Si(100)-(2×1), with one Cl on each dimer atom, one impact of a neutral 50 eV Kr atom, incident along the normal, on a line that passes 1.91 Å from Si 1.2 Å below the top and 0.14 Å from Si 2.5 Å below the top, slab at 0 K, depths below the host's highest atom, negative above it by r2SCAN molecular dynamics (remark: one trajectory, not a mean) → potential energy change at 796.2 fs 12.55 eV
monolayer AlGaTe3 in the α-In2Se3 structure with atomic sequence Te–Al–Te–Ga–Te from bottom to top, the polar form is the one with its fourfold metal below, in the reversed form with its fourfold metal above, on the polar form's lattice by r²SCAN (remark: not checked against measurements; the polar form is unstable) → absolute VBM position (referenced to the vacuum above) -4.598 eV, energy of the conduction band bottom with the top-side vacuum level set to zero -3.622 eV
gaseous Si(OMe)3(OtBu), name: (tert-butoxy)trimethoxysilane by G0W0@ωB97X-D3(BJ)//ωB97X-D3(BJ) → vertical ionization energy from occupied level 13 (counted from the HOMO, degenerate levels as one) 15.4 eV, vertical ionization energy from occupied level 14 (counted from the HOMO, degenerate levels as one) 15.6 eV, vertical ionization energy from occupied level 15 (counted from the HOMO, degenerate levels as one) 15.8 eV, vertical ionization energy from occupied level 16 (counted from the HOMO, degenerate levels as one) 16.3 eV, vertical ionization energy from occupied level 17 (counted from the HOMO, degenerate levels as one) 16.6 eV, vertical ionization energy from occupied level 18 (counted from the HOMO, degenerate levels as one) 17.6 eV
GaN, Ca_Ga–Cd_Ga center, in its lowest form at each charge by HSE06 (remark: the spin is unsure; not checked against measurements) → defect level E(0/-1) − Ev, hydrostatic strain with ΔV/V₀ = -1.5% 0.421 eV, defect level E(0/-1) − Ev, hydrostatic strain with ΔV/V₀ = +1.5% 0.431 eV, CTL (0/-1) referenced to the valence band edge, -2% in-plane biaxial strain on (001) 0.343 eV, CTL (0/-1) referenced to the valence band edge, +2% in-plane biaxial strain on (001) 0.377 eV, (0/-1) charge transition level above the VBM at -1% strain under uniaxial stress along [100], most favorable defect orientation 0.373 eV, (0/-1) charge transition level above the VBM at +1% strain under uniaxial stress along [100], most favorable defect orientation 0.406 eV